HSE run on O-deficient site (V_O) with added N close to the a-SiO₂/a-InGaZnO₄ interface, 1.2 Å into the amorphous InGaZnO4 from interface 2 (remark: one site in one model; this method missed its lab check) finished: transition level above valence band of amorphous InGaZnO4 (0/-1) = 1.31 eV
HISS run on near-interface oxygen vacancy in a-Al₂O₃/a-InGaZnO₄, 3.2 Å into the amorphous Al2O3 from interface 1, at a site bonded to 4 Al (remark: one site in one model; one charge is only metastable; the same calculation in HSE06 missed its lab check) finished: transition level above valence band of amorphous InGaZnO4 (+1/0) = 4.11 eV